Computed values

1. Al3GaTe4 in No. 221: PET-MAD-S 1.6 (machine-learned potential) K0 60 GPa
2. BaCa3Te4 in P4/mmm: SevenNet-l3i5+D3(BJ) (machine-learned potential) K0 36 GPa
3. TiAu5 in No. 189: DFT-HSE06 K0 154 GPa
4. Rh2CoNi in No. 12: DFT-PBEsol K0 246 GPa
5. CoNi7 in No. 225: PET-OMat-S (machine-learned potential) K0 195 GPa
6. MgHg2ZnTe3S in Cm: DFT-PBEsol K0 46 GPa
7. YInSe2 in R3m: SevenNet-l3i5 (machine-learned potential) K0 30 GPa
8. YAg2GaS4 in I-4: DFT-PBEsol K0 65 GPa
9. LuGaCO in No. 166: SevenNet-l3i5+D3(BJ) (machine-learned potential) K0 155 GPa
10. BeZn3S4 in P-4m2: DFT-PBEsol K0 83 GPa
11. Al2InB2As5 in Cm: PET-MAD-S 1.6 (machine-learned potential) K0 81 GPa
12. SrCaZnN2 in No. 107: DFT-PBEsol K0 79 GPa
13. KAgBiCl6 in C2: PET-MAD-S 1.6 (machine-learned potential) K0 14 GPa
14. HgCdZn2Te4 in No. 115: DFT-PBEsol K0 46 GPa
15. HfNbSi in No. 46: DFT-PBEsol K0 174 GPa
16. In4PBiSb2 in No. 38: DFT-HSE06 K0 46 GPa
17. Hf3ZrIr4As4 in No. 215: AM05 K0 177 GPa
18. Ti3Pt2PdZn2Al in No. 38: SevenNet-l3i5 (machine-learned potential) K0 145 GPa
19. Zr3PdPtNiAl3 in P-6: MACE-MPA-0 (machine-learned potential) K0 133 GPa
20. CuAgBi2O4 in No. 12: DFT (LDA) K0 71 GPa
21. Ca2RuZn6 in P-3m1: SevenNet-l3i5 (machine-learned potential) K0 59 GPa
22. Mg3Hf2TiIr3Al3 in No. 44: DFT-PBEsol K0 156 GPa
23. Li2AgAuHfS4 in No. 23: DFT-PBEsol K0 35 GPa
24. CuGa3P2Te2 in No. 115: PET-MAD-S 1.6 (machine-learned potential) K0 63 GPa
25. Al3In2P4Sb in No. 1: PET-MAD-S 1.6 (machine-learned potential) K0 66 GPa
26. Li2TeI3Br3 in No. 8: rVV10 K0 15 GPa
27. K2PtS2 in Cmc21: DFT-PBEsol K0 38 GPa
28. CuAl2PS2 in I-4m2: PET-OMat-S (machine-learned potential) K0 81 GPa
29. BaVNiAs2 in No. 119: SevenNet-0 (machine-learned potential) K0 52 GPa
30. MgBeSn2As4 in No. 82: DFT-PBEsol K0 58 GPa
31. MgLa2InN in No. 123: DFT-PBEsol K0 73 GPa
32. NaCa3Zn2 in P4mm: PET-OMat-S (machine-learned potential) K0 16 GPa